Computed values

We ran PBE+D3(BJ) on K2GeBr6 (space group P21/c) and found that its energy relative to the P4/mnc phase is -0.420 meV/atom.